{"compound": "AgCuIn2S4", "space_group": "I-42m", "system": "(100) surface, 11.3 Å film", "method": "PBEsol", "electron affinity χ [eV]": 5.40}
{"compound": "Ni3AuInBi", "space_group": "P3m1", "system": "Hg substituting for In, 1 in 6", "method": "r2SCAN", "mean density of states in a window of roughly ±0.4 eV centred on EF [states/eV per atom]": 0.566}
{"compound": "Ta-Au compound TaAu5", "space_group": "Amm2", "system": "substitutional zirconium impurity at the tantalum site, 1/6 substitution", "method": "r2SCAN", "substitution energy E_sub [eV]": -1.52}
{"compound": "lanthanum nickel antimonide (La4Ni3Sb8)", "space_group": "Fmm2", "method": "r2SCAN", "a [Å]": 8.823, "lattice constant b [Å]": 8.823, "unit-cell parameter c [Å]": 20.11}
{"compound": "Be6NiZn", "space_group": "R-3m", "system": "(11-20) surface, 3.7 Å film", "method": "PBEsol", "vacuum work function [eV]": 4.98}
{"compound": "lanthanum ruthenium indium boride (LaRu2In2B)", "space_group": "P4/mmm", "system": "substitutional phosphorus impurity at the boron site, 1/4 substitution", "method": "r²SCAN+SOC", "substitution energy E_sub [eV]": -0.82}
{"compound": "HgAg4Ge2S7", "space_group": "Cc", "system": "substitutional gold impurity at the silver site (site 2 of 4), 1/8 substitution", "method": "OFR2", "remark": "doubtful: it includes the strain energy of another functional's geometry", "substitution energy E_sub [eV]": 0.32}
{"compound": "Pt-Cu compound Pt5Cu3", "space_group": "P1", "system": "neutral missing platinum atom (site 4 of 5), 24 atoms per supercell", "method": "HSE06", "mean density of states in a window of roughly ±0.4 eV centred on EF [states/eV per atom]": 0.550}
{"compound": "BiSbS2I2", "space_group": "Pmn2_1", "method": "LDA", "theoretical min. direct gap [eV]": 1.544}
{"compound": "InGa5N3As3", "space_group": "P3m1", "system": "C substituting for N (site 1 of 3), 1 in 12", "method": "MS1", "remark": "doubtful", "net spin magnetic moment per cell [μB]": 0.999}
{"compound": "tantalum indium selenide (Ta3In2Se6)", "space_group": "R32", "system": "(10-11) surface, film 5.0 angstroms in thickness", "method": "PBEsol", "mean density of states in a window of roughly ±0.2 eV centred on EF [states/eV per atom]": 0.370}
{"compound": "scandium copper nickel germanide (Sc2Cu5NiGe)", "space_group": "Cm", "method": "LDA", "remark": "doubtful: it includes the strain energy of another functional's geometry", "mixing energy relative to Sc2Ni6Ge and Sc2Cu6Ge in the C2/m structure [meV/atom]": -10.73}
{"compound": "Zn2Hg2S3Se", "space_group": "Cm", "method": "TM", "remark": "doubtful: it includes the strain energy of another functional's geometry", "heat of formation [eV atom⁻¹]": -0.40}
{"compound": "Hf2SiAsTe2", "system": "neutral Hf-on-Te antisite in a sheet, 54-atom cell, from the pure elements", "method": "PET-MAD-S 1.6 (machine-learned potential)", "defect formation enthalpy ΔHf [eV]": 5.00}
{"compound": "copper zirconium telluride (Cu2ZrTe3)", "space_group": "C2/m", "method": "PBEsol", "heat of formation [eV atom⁻¹]": -0.51}
{"compound": "AgHg2InS4", "space_group": "Cm", "system": "(010) surface, 4.1 Å film", "method": "HSE06", "theoretical electronic band gap [eV]": 2.81}